LaIrAl₆ [P4/mmm, no. 123], substitutional Ge impurity at the Al site (9-fold site), on 1 of 24 sublattice sites
functional: TM
remark: doubtful: it includes the strain energy of another functional's geometry
substitution energy: 0.18 eV

ScPd5Te [P4/mmm]
functional: OFR2
D(E) averaged from about 0.4 eV below to about 0.4 eV above E_F: 0.373 states/eV per atom

filled β-Mn-type Mo₃Pd₂N
functional: DFT-PBEsol
E_form: -0.32 eV atom⁻¹

Cu₂Sn₃, (0001) slab, film thickness ~13 Å
functional: DFT (LDA)
vacuum work function: 4.36 eV

D03 Cu₃Al, substitutional Zn impurity at the Cu site (next to 8 Cu), with 16.7% zinc
functional: DFT (LDA)
D(E) averaged from about 0.4 eV below to about 0.4 eV above E_F: 0.214 states/eV per atom

Hf4C3Ge [P63/mmc], neutral Hf vacancy (6-fold site), 48-atom cell, from the pure elements
functional: DFT-PBEsol
remark: doubtful
formation energy: 8.66 eV

CaAuInGa [Cmc2₁, no. 36]
functional: DFT (LDA)
remark: doubtful: it includes the strain energy of another functional's geometry
E_form: -0.60 eV atom⁻¹

Mg₂Ag₄Ga₂OF₁₃ [Pm, no. 6], distant pair
functional: PBE0
calculated maximum gap around the Fermi energy: 2.424 eV
calculated E_LUMO − E_HOMO: 1.698 eV